Crystal; Case; Theory; Remark; Result
B4 OZn; Ti_Zn defect, charge state +2, free-carrier scattering neglected, defect concentration 1 × 10²⁰ cm⁻³, directionally averaged; r2SCAN + T-matrix and Boltzmann transport; "this method missed its lab check on dopants that give free carriers; the defect's scattering is probably a little low"; "kL (T = 200 K) 56.7 W m-1 K-1; kL (T = 400 K) 27.1 W m-1 K-1; kL (T = 600 K) 17.3 W m-1 K-1"
In-Ga-Zn oxide (amorphous, 2:1:1 metal atomic ratio); "In atom (with a share of the trapped electrons; neighbours O at 2.11, 2.17, 2.28, 2.40 and 2.44 Å; nearest metal Zn at 2.81 Å; 2.78 Å from the defect) at interstitial H (charge -1; as a hydroxyl; nearest metals Ga at 2.3 Å, Zn at 2.5 Å, In at 2.7 Å, In at 2.8 Å and Zn at 2.8 Å)"; LAK ΔSCF on r2SCAN geometries; "not checked against measurements; a learned potential made the glass; it may ionize in a larger cell; metals trap two of the electrons, and in HSE06 such forms are almost never as stable as charge +1; includes a lasting rearrangement of the glass; without the cell's charged background, about 0.2 eV higher per unit of positive charge"; indium 3d core-level binding energy minus its mean value in the film without defects -0.07 eV
amorphous In-Zn-O with In:Zn = 5:1; "In atom (neighbours O at 2.11, 2.19, 2.19, 2.25, 2.30 and 2.44 Å; nearest metal In at 3.38 Å; 4.67 Å from the defect) at an O vacancy (charge +1; the missing O was bonded to 3 In; nearest metals In at 2.0 Å, In at 2.0 Å, In at 2.3 Å, Zn at 3.4 Å and Zn at 3.5 Å)"; r2SCAN; "not checked against measurements; a learned potential made the glass; it may ionize in a larger cell; this method's Ga and In couplings were 30 to 70% too small in two measured radicals; the isotropic part lacks core polarization; this form is never the stable one in HSE06"; "isotropic hyperfine interaction with the indium-115 nucleus 109 MHz; ¹¹⁵In A-tensor principal value (smallest by absolute value) 108 MHz; principal value of A(¹¹⁵In) with the second-largest magnitude 108 MHz; ¹¹⁵In hyperfine coupling tensor principal component (largest in magnitude) 111 MHz"
bare Mo(110); "reaction [O]* + MoO2Cl2 → Cl* + [O]MoO2Cl* at a full inhibitor layer of CF3COOH (bound by CF3COOH → C2OF3* + O* + ½ H2; 3.9 per nm²), 1.54 nm² cell"; optB88-vdW//r2SCAN+rVV10; not checked against measurements; "energy of the adsorbed products relative to the separated reactants -0.50 eV; ΔE_rxn (separated reactants → separated products) 3.49 eV"